DFT results

When the molybdenum interstitial (Mo$_\text{i}$) in Si-I (electrically neutral) is calculated with r²SCAN + T-matrix and Boltzmann transport (remark: this method missed its lab check), the threshold defect concentration (10% decrease in lattice thermal conductivity κ$_{lat}$, 300 K) is 4.5e+18 per cm³ and the threshold defect concentration (50% decrease in lattice thermal conductivity κ$_{lat}$, 300 K) is 6.3e+19 per cm³. When a pair of neutral Li and Al atoms in vacuum (lowest state found, a positive value means Al is the positive end of the dipole) is calculated with scalar-relativistic r²SCAN, the dipole at 0.05 Å internuclear separation is -0.46 D, the dipole at 0.07 Å internuclear separation is -0.85 D, the dipole at 0.1 Å internuclear separation is -1.40 D, the dipole at 0.125 Å internuclear separation is -1.73 D, the dipole at 0.15 Å internuclear separation is -1.95 D and the dipole at 0.2 Å internuclear separation is -2.10 D. When the reaction NH3* → NH2* + H* on Al/Sc-terminated Al3Sc(111) is calculated with r²SCAN+rVV10//rev-vdW-DF2 (remark: not checked against measurements), the ΔE$_{rxn}$ (species adsorbed separately) is -0.50 eV. We ran HSE06 on a Si atom (bonded to 4 O at 1.53 to 1.69 Å; 1.5 Å from the defect's centre; 3.7 Å into the amorphous SiO2 from the interface at the Si face (0001) of 4H-SiC) at an O dangling bond (backed by one Si) (charge -1; 3.4 Å into the amorphous SiO2 from the interface at the Si face (0001) of 4H-SiC) in a stack of SiO$_2$ on polar 4H-SiC surfaces (remark: one small model of the interface) and found that its Si IAO charge (ground state) is 1.70 e. We ran r²SCAN on Ge (Fd-3m) with C on 0.463% of the Ge sites (2.0×10²⁰ cm⁻³) (periodic array of neutral dopants, at the undoped r2SCAN lattice, no spin-orbit coupling, conduction band edge taken at L) (remark: the same calculation in HSE06 missed its lab check; other states lie between the host-like edges; the band edge that is followed isn't the host's outermost in this method) and found that its computed ΔE$_g$ on doping (host-like band edges) is -0.025 eV. We ran PBEsol on tin-alloyed rutile TiO$_2$ containing 1 Sn in place of Ti per 8 formula units ((101) film coherently strained to MoO$_2$, space group P1, axes of the ideal rutile cell, single domain at 0 K and constant strain) (remark: the same calculation in r2SCAN+rVV10 missed its lab check; for one orientation of the dopants; the cell is polar, so this may be a frozen ferroelectric's response; undoped rutile TiO2 comes out much too soft) and found that its average static dielectric constant is 97.6, its static out-of-plane permittivity is 126, its a-axis static dielectric constant is 74.3, its static dielectric constant along b is 81.7 and its static ε$_r$ along c is 137. When an O vacancy with added N near the interface of monoclinic HfO2(001) on amorphous SiO2 (distance to interface 1 = 0.2 Å, in m-HfO$_2$) is calculated with HISS (remark: one site in one model; a metastable level in HSE06; includes a wider rearrangement of the stack; the same calculation in HSE06 missed its lab check), the CTL (+1/0) relative to the m-HfO$_2$ VBM is 3.44 eV. We ran r²SCAN ΔSCF on an O atom (neighbours Ga at 1.92 Å (which has 5 O), In at 2.05 Å (5 O), In at 2.16 Å (6 O); 2.69 Å from the defect) at interstitial H (charge -1; as H on metal; nearest metals Zn at 1.5 Å, Ga at 2.1 Å, In at 2.6 Å, In at 3.2 Å and Ga at 3.5 Å) in amorphous oxide with a metal composition of In:Ga:Zn = 2:1:1 (remark: not checked against measurements; a learned potential made the glass; usually not the lowest form at this charge; without the cell's charged background, about 0.2 eV higher per unit of positive charge) and found that its oxygen 1s core-level binding energy minus its mean value in the film without defects is -0.36 eV. We ran RPBE//rev-vdW-DF2 on N(CH$_3$)$_2$* on Si-terminated tetragonal MoSi$_2$(112) (simulation cell of 1.24 nm² in the surface plane) (remark: not checked against measurements) and found that its average formation energy ΔE$_{form}$ per adsorbed species at 0.8 adsorbates/nm², with gaseous CH$_4$, NH$_3$ and H$_2$ as references is 1.52 eV, its average formation energy ΔE$_{form}$ per adsorbed species at 1.6 adsorbates/nm², with gaseous CH$_4$, NH$_3$ and H$_2$ as references is 1.55 eV, its average formation energy ΔE$_{form}$ per adsorbed species at 2.4 adsorbates/nm², with gaseous CH$_4$, NH$_3$ and H$_2$ as references is 1.66 eV, its average formation energy ΔE$_{form}$ per adsorbed species at 3.2 adsorbates/nm², with gaseous CH$_4$, NH$_3$ and H$_2$ as references is 1.74 eV, its average formation energy ΔE$_{form}$ per adsorbed species at 4.0 adsorbates/nm², with gaseous CH$_4$, NH$_3$ and H$_2$ as references is 1.89 eV and its average formation energy ΔE$_{form}$ per adsorbed species at 4.8 adsorbates/nm², with gaseous CH$_4$, NH$_3$ and H$_2$ as references is 2.09 eV. We ran transition-state theory on HSE06-D3(BJ)//r²SCAN+rVV10 on tricarbonyl(trimethylenemethane)ruthenium adsorbed on amorphous SiO$_2$ dried to 1.4 free OH per nm², with strained Si atoms exposed (lateral cell area: 1.45 nm²) (remark: not checked against measurements; one patch of a glass that a learned potential made; the slab has a lower form) and found that its k$_B$ T² d ln k$_{des}$/dT for molecular desorption at 250 °C is 0.66 eV, its base-10 logarithm of the rate constant for desorption of the intact molecule in s⁻¹ at 150 °C is 9.8, its base-10 logarithm of the rate constant for desorption of the intact molecule in s⁻¹ at 250 °C is 11.3, its base-10 logarithm of the rate constant for desorption of the intact molecule in s⁻¹ at 350 °C is 12.3 and its base-10 logarithm of the rate constant for desorption of the intact molecule in s⁻¹ at 450 °C is 13.0. We ran rev-vdW-DF2 on the reaction TiBr4(g) + 3/2 NH3(g) → TiN(s) + 1/4 NHNH(g) + 4 HBr(g) (remark: this method missed its lab check, putting depositions too far uphill) and found that its ΔE$_{rxn}$ (electronic) is 2.72 eV, its ΔG at 200 °C with each gas at 1 bar is 1.32 eV, its ΔG at 300 °C with each gas at 1 bar is 1.12 eV and its ΔG at 400 °C with each gas at 1 bar is 0.92 eV. When an H atom (neighbours Ga at 1.53 Å (which has 3 O); nearest O at 2.86 and 2.91 Å) at interstitial H (charge -1; as H on metal; nearest metals Ga at 1.5 Å, Ga at 3.2 Å and In at 4.0 Å) in amorphous InGaZnO4 of low density (4.75 g/cm³) is calculated with HSE06 on r²SCAN geometries (remark: such values missed their lab check, which had only other elements; a learned potential made the glass; usually not the lowest form at this charge), the ²H C_Q is 0.082 MHz and the quadrupolar asymmetry is 0.01. We ran scalar-relativistic MP2 on a pair of neutral O and Bi atoms in vacuum (lowest state found, referenced to the free atoms) (remark: not checked against measurements; lacks spin-orbit coupling, which matters here) and found that its interatomic potential at 0.9 Å is 133.8 eV, its interatomic potential at 1 Å is 83.72 eV, its interatomic potential at 1.1 Å is 51.30 eV, its interatomic potential at 1.2 Å is 29.65 eV, its interatomic potential at 1.3 Å is 15.83 eV and its interatomic potential at 1.4 Å is 7.174 eV. We ran LAK ΔSCF on r²SCAN geometries on a Ga atom (neighbours O at 1.83, 1.84 and 1.91 Å; H at 1.57 Å; nearest metal Ga at 2.98 Å; 1.57 Å from the defect) at an O vacancy holding one H (charge -1; as H on metal; the missing O was bonded to 2 In and 1 Ga; nearest metals In at 1.7 Å, In at 1.8 Å, In at 2.1 Å, In at 3.0 Å and In at 3.6 Å) in amorphous In-Ga-Zn oxide (In:Ga:Zn = 4:1:1) (remark: not checked against measurements; a learned potential made the glass; it may ionize in a larger cell; metals trap two of the electrons, and in HSE06 such forms are almost never as stable as charge +1; without the cell's charged background, about 0.2 eV higher per unit of positive charge) and found that its gallium 2p core-level binding energy minus its mean value in the film without defects is -0.23 eV. When O solute at the CSL-matched Rh(111)‖Ti(0001) interface (Γ = 1/1.00 atoms/nm², 16:13 interface supercell, twisted by 13.9°, Ti lattice strained 1.6% and 1.6%) is calculated with r²SCAN (remark: not checked against measurements; an idealized interface, with no sites tried inside the Ti; a lower structure may exist; the conductor would break within itself first), the surface segregation energy of an interstitial solute from bulk Rh onto the Rh fracture surface (< 0 when bound) is -3.22 eV. We ran ωB97M-V/SMD//B3LYP-D4 on the aqueous cleavage of the Si-N bond of Si(NH2)2F-NHSiH3 (a cluster model of silicon nitride) by H2F3⁻ (3 further explicit waters, etchant at 1 mol/L, associative path) (remark: this method missed its lab check) and found that its E$_{el}$(product complex) − E$_{el}$(separated reactants) is -159.0 kJ mol⁻¹. We ran HSE06 on r²SCAN geometries on an O atom (bonded to 2 In, 1 Ga and 1 Zn at 1.85 to 2.24 Å) in amorphous oxide with a metal composition of In:Ga:Zn = 4:2:3 (pristine, quenched model 2) (remark: such values missed their lab check; a learned potential made the glass; the sign means little, as η is near 1) and found that its C_Q (e²qQ/h) of ¹⁷O is 2.67 MHz. When O2 adsorbed on Ir(111) precovered with 1.2 (MeCp) per nm² (1.61 nm² cell) is calculated with rev-vdW-DF2, the net QTAIM charge on the adsorbate is -0.77 e, the adsorption-induced work function change is 0.16 eV and the maximum harmonic vibrational wavenumber of the adsorbate is 660 cm^-1. When an O atom (bonded to 2 In and 1 Zn; 3.81 Å from the defect) at an O vacancy (charge +2; the missing O was bonded to 2 In and 2 Zn; nearest metals Zn at 2.1 Å, In at 2.4 Å, In at 2.5 Å, Zn at 2.5 Å and In at 3.2 Å) in amorphous oxide with a metal composition of In:Ga:Zn = 3:1:2 is calculated with LAK on r²SCAN geometries (remark: such values missed their lab check; a learned potential made the glass; the sign means little, as η is near 1), the C_Q (e²qQ/h) of ¹⁷O is -3.18 MHz. When the etch step (*Ge)3GeH + H2O(g) + H2O(g) → (*Ge)2GeH(OH) + *GeH + H2O(g) (H2O breaking the Ge-Ge back bond, with a second H2O as the proton's relay) on Ge(111) with a monolayer of H (one on each outermost Ge atom) (periodic slab with a lateral area of 1.25 nm²) is calculated with RPBE//r²SCAN+rVV10 (remark: not checked against measurements), the co-adsorption energy of the two reactant molecules (negative if bound) is 0.03 eV, the reaction energy from separated reactants to separated products is 1.34 eV, the reaction energy ΔE$_r$ (free reactants to adsorbed products, desorption excluded) is 1.34 eV and the E$_{des}$ of the gaseous product is 0.01 eV. We ran r²SCAN+rVV10 on a T-phase (P42/nmc) Hf$_{0.5}$Zr$_{0.5}$O$_2$ (001) film with 6 layers of metal ions and vacuum on both sides (hkl for a 3.6 × 3.6 × 5.2 Å cell, Hf/Zr planes alternating, +1 O (peroxide) per face per 26 Å²) (remark: not checked against measurements) and found that its cation interlayer relaxation Δd_1,2 vs. bulk (counted from the surface inward, top and bottom averaged) is 0.4 %, its cation interlayer relaxation Δd_2,3 vs. bulk (counted from the surface inward, top and bottom averaged) is 0.5 % and its cation interlayer relaxation Δd_3,4 vs. bulk (counted from the surface inward, top and bottom averaged) is 0.4 %. When PO adsorbate on Al-terminated γ-TiAl (110) is calculated with r²SCAN+rVV10//rev-vdW-DF2 (remark: the same calculation in rev-vdW-DF2 missed its lab check; the slab's lower magnetic state isn't used), the ΔE$_{form}$ with H$_2$O, PH$_3$ and H$_2$ gases as the energy reference is -1.47 eV. When the asymmetric 27.8° grain boundary (2 -8 7)/(-10 4 1) (Σ13) in L12 Al3Li is calculated with r²SCAN, the largest Voronoi-vertex distance to the nearest nucleus is 2.26 Å. We ran DD-r²SCAN on hafnium incorporated on the gallium sublattice (HfGa) in zinc-blende GaAs (total magnetic moment 0 μB for q = +1 and 1 μB for q = 0) (remark: such barriers missed their lab check, and real ones can be far lower) and found that its classical barrier for electron capture at charge state +1 (configuration-coordinate diagram) is 0.00 eV and its ΔE$_b$ for e⁻ capture (Marcus), initial charge state +1 is 0.00 eV.